DFT results

At the transition-state theory on optB88-vdW//r²SCAN+rVV10 level, the reaction O-[C4H12NSi]* + Hf(NEtMe)4 → O-Hf(NEtMe)3* + [C4H12NSi]NEtMe (Hf(NEtMe)4 = tetrakis(ethylmethylamido)hafnium) at a full inhibitor layer of bis(dimethylamino)dimethylsilane (bound by SiMe2(NMe2)2 + H* → SiC4H12N* + C2H7N; 1.7 per nm²) on a-HfO2 slab with 6.7 surface OH per nm² (supercell area 1.19 nm², p_gas = 10 Pa) (remark: not checked against measurements; a higher saddle may lie on the way; from a constrained structure, not a true saddle; one patch of a glass that a learned potential made; other bonds change too; the true top may be higher; with estimated vibrations) shows a log10 of the rate constant of the reaction from the adsorbed state in s⁻¹ (250 °C) of -7.2.